Calculated properties

1. ZnInCl3 in Cc, No. 9: r2SCAN+rVV10 Zn–Cl nearest-neighbor distance 2.21 Å, In–Cl nearest-neighbor distance 3.00 Å
2. Ba2MgPd4Sb3 in P-4m2: r²SCAN Mg–Pd nearest-neighbor distance 2.71 Å, Pd–Sb nearest-neighbor distance 2.71 Å, Ba–Pd nearest-neighbor distance 3.53 Å
3. LiCrPO4 in P21/m, No. 11: r2SCAN+U P–O nearest-neighbor distance 1.53 Å, Li–O nearest-neighbor distance 1.93 Å, Cr–O nearest-neighbor distance 2.03 Å
4. C6H12N2O3 in P-1, No. 2: r2SCAN+rVV10 H–O nearest-neighbor distance 0.97 Å, H–N nearest-neighbor distance 1.02 Å, C–H nearest-neighbor distance 1.09 Å, C–O nearest-neighbor distance 1.24 Å, C–N nearest-neighbor distance 1.33 Å
5. CaGe3S4 in Cmcm, No. 63: r²SCAN Ge–S nearest-neighbor distance 2.44 Å, Ca–S nearest-neighbor distance 2.83 Å
6. Sc4Pt3Ag in R-3m, No. 166: r²SCAN Sc–Pt nearest-neighbor distance 2.81 Å, Sc–Ag nearest-neighbor distance 2.89 Å
7. La2Mg17 in P63/mmc: r²SCAN first-neighbor distance r(Mg–Mg) 2.95 Å, La–Mg nearest-neighbor distance 3.57 Å
8. Sc2Co3Ga9 in C2/c: r²SCAN Co–Ga nearest-neighbor distance 2.42 Å, Sc–Ga nearest-neighbor distance 2.87 Å
9. strontium hydride fluoride in Pnma, No. 62: r²SCAN Sr–F nearest-neighbor distance 2.50 Å, Sr–H nearest-neighbor distance 2.52 Å
10. Ca2YPt2 in P4/mbm, No. 127: r²SCAN first-neighbor distance r(Pt–Pt) 2.75 Å, Y–Pt nearest-neighbor distance 2.91 Å, Ca–Pt nearest-neighbor distance 3.07 Å
11. C13H18N2O3Sn in P-1, No. 2: r2SCAN+rVV10 H–C nearest-neighbor distance 1.08 Å, C–O nearest-neighbor distance 1.28 Å, N–C nearest-neighbor distance 1.30 Å, first-neighbor distance r(C–C) 1.37 Å, Sn–C nearest-neighbor distance 2.13 Å
12. Rb2NpF7 in C2/c, No. 15: r2SCAN+U Np–F nearest-neighbor distance 2.14 Å, Rb–F nearest-neighbor distance 2.79 Å